Computed values

Crystal & Space group & Functional & Remark & Formation energy per atom [eV per atom] \\
\hline
AgCuGa₂Te₂S₂ & C2, #5 & HSE06 hybrid DFT & - & -0.50 \\
In₂Ga₂Se₃Te & R3m, #160 & optB86b-vdW & doubtful: it includes the strain energy of another functional's geometry & -0.44 \\